Computed values

HSE06-D3(BJ)//r²SCAN+rVV10 predicts that tetrakis(dimethylamido)hafnium adsorbed on a full inhibitor layer of bis(dimethylamino)dimethylsilane (bound by SiMe2(NMe2)2 + H* → SiC4H12N* + C2H7N; 1.8 per nm²), less one molecule per cell, on a-Al2O3 (7.2 OH/nm²) (1.11 nm² surface unit cell) (remark: not checked against measurements; crowded by its periodic images; one patch of a glass that a learned potential made; the slab has a lower form) has a molecular E_ads, negative for exothermic adsorption of -1.57 eV.
HSE06 gives C on Si's site next to a vacancy of O in α-quartz SiO2 in P3221 (charge +1, spin 1/2, about C1 symmetry) (remark: this charge is never the stable one) a total net spin on carbon atoms of 0.02 electrons, a total net spin on oxygen atoms of 0.27 electrons and a total net spin on silicon atoms of 0.71 electrons.
ωB97M-V/SMD//B3LYP-D4 gives the Si(OH)2F-SiH3 + CH3CO3H reaction (aqueous Si-Si oxidation, cluster model of Si) (microsolvated by 3 additional H2O, c(etchant) = 1 mol/L, oxidation in multiple steps) (remark: this method missed its lab check) an Eel(reactant complex) − Eel(separated reactants) of -46.5 kJ mol⁻¹, an electronic energy change from the isolated reactants to the first TS (silicon–oxygen bond formation and 2 hydrogen transfers) of -6.1 kJ mol⁻¹, an electronic energy of the adduct intermediate relative to the separated reactants of -23.2 kJ mol⁻¹, an electronic energy of the second transition state relative to the separated reactants (Si-O forms, Si-Si breaks, O-O breaks and H transfer) of 0.0 kJ/mol and an electronic energy of the post-reactive complex measured from the reactants at infinite separation of -608.3 kJ mol⁻¹.
r²SCAN+rVV10//PBE0-D3(BJ) predicts that the gas-phase reaction SiCl2 → SiCl + Cl has a ΔHr(T = 298 K) of 434.2 kJ mol⁻¹.